First-principles data

[DFT-r2SCAN] defect chalcopyrite ZnGa2S4 (I-4): shear modulus G = 32 GPa, Young's modulus = 79 GPa
[r²SCAN+U] V2HfO6 (Pbcn), element: O: formation energy of a surface O vacancy = 3.18 eV